First-principles data

Task: estimate the r2SCAN+rVV10 result for cubic RhPd3ZnIn3 in Fd-3m, #227.
Answer: volume per atom 16 A^3/atom

Q: What does r²SCAN give for a (101)-oriented surface of tetragonal SmPt2Ge2 in P4/nmm, #129?
A: The surface energy is 1.2 J/m^2.

Task: estimate the r2SCAN+rVV10 result for monoclinic Ga11AlO18 in Cm, #8.
Answer: bulk modulus K 188 GPa

Task: estimate the r²SCAN result for tetragonal Ho5Os4Ge10 in P4/mbm, #127 (remark: 4f levels left out).
Answer: calculated band gap Eg 0.0 eV